First-principles data

With DFT-LDA, we obtain for the Zn_Ga defect (next to 1 In, 1 S and 2 Se) in a sheet of Ga₃InSe₃S (1 in 12) (remark: doubtful: the moment doesn't fit the electron count, so bands are partly filled on this k-mesh) a net spin moment of the cell of 0.501 μB and a largest spin moment on one atom of 0.046 μB. With r²SCAN, we obtain for the Ir_Na× defect in IrCaNaH₆ (F4̄3m, no. 216) (72-atom cell) a net spin moment of the cell of 2 μB.